Calculated properties

interphase-boundary diffusion of O along coincidence-matched Rh(111)/Al-terminated α-Al2O3(0001), 3:1 lattice match, 30° rotation, strains of -2.2% and -2.2% in Al2O3 by r2SCAN meta-GGA (remark: this method missed its lab check; an idealized interface; some host atoms leave their sites in the lowest form; the cell's two interfaces act on each other across the thin layer) => energy of the interstitial O above the most stable state of O there 0.00 eV
O diffusion along the coincidence interface of Ru(0001) with O-terminated α-quartz SiO2(0001), 13:4 lattice match, 13.9° rotation, strains of -0.9% and -0.9% in SiO2 by DFT (PBEsol) (remark: the same calculation in r2SCAN missed its lab check; an idealized interface; some host atoms leave their sites in the lowest form) => energy of the interstitial O above the most stable state of O there 0.00 eV